Simulation summary

crystal	space group	system	functional	result
SrRuTeO6	P312	-0.8% uniaxial strain along [0001]	HSE06	lowest ω_opt(Γ) (< 0 if imaginary) 121.7 cm⁻¹
Ga₂AlNAs₂	Imm2	-	GAM	lowest ω_opt(Γ) (< 0 if imaginary) 76.53 cm⁻¹
Zn₄Cd₃Se₇	R3m	biaxial ε_∥ = +2%, (0001) plane	PBEsol	lowest ω_opt(Γ) (< 0 if imaginary) 21.96 cm⁻¹
MoW₂Nb₃	P2/m	uniaxially strained by +1.5% along [001]	PET-OMat-S (machine-learned potential)	lowest ω_opt(Γ) (< 0 if imaginary) 101.3 cm⁻¹
FeInSrF₆	P3m1	-	r2SCAN	lowest ω_opt(Γ) (< 0 if imaginary) -91.80 cm⁻¹
CaO₄	P2/m	-	r²SCAN+D3(BJ)	lowest ω_opt(Γ) (< 0 if imaginary) 78.76 cm⁻¹
HgAg₂GeS₃Se	Cm	-	HSE12s	lowest ω_opt(Γ) (< 0 if imaginary) 29.15 cm⁻¹
Ba₂NaKBr₆	R3	biaxial ε_∥ = +1.5%, (0001) plane	PBEsol	lowest ω_opt(Γ) (< 0 if imaginary) 41.05 cm⁻¹; ⟨ε_∞⟩ 2.875; long-wavelength refractive index n_∞ averaged over polarisation directions 1.696; optical birefringence (extraordinary minus ordinary) -0.016
ZrLiCsF₆	P312	-	SevenNet-0 (machine-learned potential)	lowest ω_opt(Γ) (< 0 if imaginary) 48.71 cm⁻¹
CdAu2Al	P4/mmm	-	HSE06	lowest ω_opt(Γ) (< 0 if imaginary) -35.55 cm⁻¹
Cu₂AgAl	P4mm	-	MACE-MPA-0 (machine-learned potential)	lowest ω_opt(Γ) (< 0 if imaginary) 103.5 cm⁻¹
L12 Ni₃Ge	-	biaxially strained by -4.5% in the (111) plane, cell otherwise fixed	CHGNet 0.3.0 (machine-learned potential)	lowest ω_opt(Γ) (< 0 if imaginary) -108.1 cm⁻¹
BiZnCl	Cmcm	-	r²SCAN+D3(BJ)	lowest ω_opt(Γ) (< 0 if imaginary) 20.27 cm⁻¹
SnVO₂	R3̄m	-	HSE06	lowest ω_opt(Γ) (< 0 if imaginary) 59.30 cm⁻¹
ceria (CeO₂)	-	uniaxially strained by +1.5% along [001]	PBEsol	lowest ω_opt(Γ) (< 0 if imaginary) 272.9 cm⁻¹
stannite-type SnCdCu₂S₄	-	-	HSE06	lowest ω_opt(Γ) (< 0 if imaginary) 62.72 cm⁻¹
Ge5SSeTe3	Cm	-	PET-OMAD-S (machine-learned potential)	lowest ω_opt(Γ) (< 0 if imaginary) 43.08 cm⁻¹
PtV	P4/mmm	biaxial ε_∥ = +1.5%, (100) plane	PET-OMat-S (machine-learned potential)	lowest ω_opt(Γ) (< 0 if imaginary) 150.3 cm⁻¹
Mo₃V₂Hf	Cmmm	-	PBEsol	lowest ω_opt(Γ) (< 0 if imaginary) 126.7 cm⁻¹; EPC constant λ 0.624; electronic MFP λ_e (T = 300 K) 5.050 nm
NiSi₂	Pnnm	lattice fixed to that of PtSi₂	MACE-MPA-0 (machine-learned potential)	lowest ω_opt(Γ) (< 0 if imaginary) 88.22 cm⁻¹
GaMnInF₆	P312	-	PBEsol0	lowest ω_opt(Γ) (< 0 if imaginary) 52.21 cm⁻¹
ordered PbSe₀.₅Te₀.₅	P6̄m2	-	r2SCAN	lowest ω_opt(Γ) (< 0 if imaginary) 18.16 cm⁻¹
AgRu₄MoNb₂	P4/mmm	-	MACE-MPA-0 (machine-learned potential)	lowest ω_opt(Γ) (< 0 if imaginary) 85.39 cm⁻¹
TiZrHf₂N₂	Amm2	-	PBEsol	lowest ω_opt(Γ) (< 0 if imaginary) 43.32 cm⁻¹; EPC constant λ 0.368; electronic MFP λ_e (T = 300 K) 5.761 nm